Computed values

Compound & Symmetry & System & Functional & Remark & Result \\
\hline
4H-SiC & P63mc & interstitial C next to interstitial O, net spin 0 μB at charge 0 and 1 μB at charge -1, in a metastable form at charge 0 & DFT (r2SCAN) & such barriers missed their lab check, and real ones can be far lower & classical capture barrier from the configuration-coordinate curves (electron capture at charge 0) 0.28 eV; Marcus capture barrier (electron capture at charge 0) 0.27 eV; classical capture barrier from the configuration-coordinate curves (hole capture at charge -1) 0.77 eV; Marcus capture barrier (hole capture at charge -1) 0.62 eV \\
c-Si & - & Ga–In defect pair (Ga(Si)–In(Si)), total spin moment of 0 μB in the 0 charge state and 1 μB in the -1 charge state & DD-r²SCAN & from an extrapolated curve; such barriers missed their lab check, and real ones can be far lower & classical capture barrier from the configuration-coordinate curves (electron capture at charge 0) 0.11 eV \\
monoclinic ZrO₂ & P2₁/c, monoclinic & Cd substitutional on Zr, total spin moment of 1 μB in the -1 charge state and 0 μB in the -2 charge state & DFT (r2SCAN) & one charge is never the lowest (negative U); such barriers missed their lab check, and real ones can be far lower & classical capture barrier from the configuration-coordinate curves (electron capture at charge -1) 1.48 eV \\
cubic Y2O3 & Ia-3 & Cu on Y's site, on the Y site with 6 O neighbours at a mean 2.28 Å, net spin 1 μB at charge +1 and 2 μB at charge 0, in a metastable form at charge +1 & HISS & may be a broken-symmetry spin state; the host also self-traps holes; such barriers missed their lab check, and real ones can be far lower & classical capture barrier from the configuration-coordinate curves (hole capture at charge 0) 0.00 eV; Marcus capture barrier (hole capture at charge 0) 0.00 eV \\
wurtzite GaN & P6₃mc, hexagonal & In–N defect pair (In(Ga)–Nᵢ), total spin moment of 1 μB in the +2 charge state and 2 μB in the +1 charge state & HISS & the pair isn't bound at some charges; from an extrapolated curve; such barriers missed their lab check, and real ones can be far lower & classical capture barrier from the configuration-coordinate curves (electron capture at charge +2) 0.88 eV \\
wurtzite ZnO & - & N–vacancy defect pair (N(O)–V(Zn)), total spin moment of 1 μB in the +2 charge state and 2 μB in the +1 charge state & HISS & one charge is never the lowest (negative U); the same atoms are lower as another defect; it has rearranged away from the named sites; the carrier changes its orbital on the way; one vibration describes it poorly; from an extrapolated curve; such barriers missed their lab check, and real ones can be far lower & classical capture barrier from the configuration-coordinate curves (electron capture at charge +2) 1.61 eV; Marcus capture barrier (electron capture at charge +2) 0.23 eV; classical capture barrier from the configuration-coordinate curves (hole capture at charge +1) 0.04 eV; Marcus capture barrier (hole capture at charge +1) 0.13 eV \\
A-type La₂O₃ & - & Ti substitutional on La, total spin moment of 0 μB in the -1 charge state and 1 μB in the -2 charge state & HISS & the spin is unsure; a lower electronic state was found; such barriers missed their lab check, and real ones can be far lower & classical capture barrier from the configuration-coordinate curves (electron capture at charge -1) 0.07 eV; Marcus capture barrier (electron capture at charge -1) 0.07 eV \\
w-AlN & - & Be substitutional on Al, total spin moment of 1 μB in the 0 charge state and 0 μB in the -1 charge state & hybrid DFT (HSE06) & from an extrapolated curve; such barriers missed their lab check, and real ones can be far lower & classical capture barrier from the configuration-coordinate curves (hole capture at charge -1) 0.00 eV; Marcus capture barrier (hole capture at charge -1) 0.01 eV \\